Calculated properties

crystal	symmetry	functional	volume [A^3/atom]
Mn-Co-Pd-Ni compound MnCoPd2Ni6	C2, no. 5	MACE-MPA-0 (machine-learned potential)	12.2
GeSiCSn	Pmm2, no. 25	DFT-r2SCAN	18.4
Ta-Ti-Co-Ru compound TaTiCo3Ru3	Pm, no. 6	DFT-r2SCAN	12.9
MgCd2SSe2	Imm2, no. 44	PET-MAD-S 1.6 (machine-learned potential)	26.6